First-principles data

Formula, Symmetry, Functional, Remark, Result
beta-niobium hemicarbide, -, HSE06, -, electronic DOS in a window of about ±0.4 eV centered on the Fermi energy 0.340 states/eV per atom
Ni2CuAl, "Fmmm, No. 69", LDA, -, electronic DOS in a window of about ±0.4 eV centered on the Fermi energy 0.385 states/eV per atom
LaCo2Si2, "Fmmm, No. 69", r2SCAN+rVV10, -, electronic DOS in a window of about ±0.4 eV centered on the Fermi energy 0.668 states/eV per atom
V2NiPd5, "I4/mmm, No. 139", r²SCAN, doubtful, electronic DOS in a window of about ±0.4 eV centered on the Fermi energy 0.932 states/eV per atom; DOS spin polarization near E_F 72.79 %; highest Γ-point phonon frequency of the simulation cell 257.3 cm^-1; maximum spin magnetic moment on a single atom 1.788 Bohr magnetons; excess enthalpy over a mechanical mixture of Pm-3m VPd3 and Pm-3m VNi3 26.70 meV/atom
Zr3CuAu2Ga3Sn3, "P-1, No. 2", HISS, -, electronic DOS in a window of about ±0.4 eV centered on the Fermi energy 0.297 states/eV per atom
ordered Hf0.5Zr0.5Se0.75S0.5Te0.75, "Pm, No. 6", r2SCAN+D3(BJ), -, electronic DOS in a window of about ±0.4 eV centered on the Fermi energy 0.148 states/eV per atom; highest Γ-point phonon frequency of the simulation cell 307.2 cm^-1
MgY2, "P4/mmm, No. 123", GGA-PBEsol, -, electronic DOS in a window of about ±0.4 eV centered on the Fermi energy 1.267 states/eV per atom; highest Γ-point phonon frequency of the simulation cell 227.1 cm^-1
Co5Si, "P2/m, No. 10", AM05, -, electronic DOS in a window of about ±0.4 eV centered on the Fermi energy 1.345 states/eV per atom; DOS spin polarization near E_F -52.27 %; maximum spin magnetic moment on a single atom 1.339 Bohr magnetons